- P21/c monoclinic phase of HfO₂ with Ba dopants on 6.25% of cation sites and W co-dopants on 6.25%, stress-free, Hf₂₈Ba₂W₂O₆₄ SQS supercell, one configuration: r2SCAN+rVV10 effective CN of Ba 6.5, average bond length lav of Ba 2.498 Å, effective CN of Hf 6.3, average bond length lav of Hf 2.116 Å, effective CN of W 5.5, average bond length lav of W 1.913 Å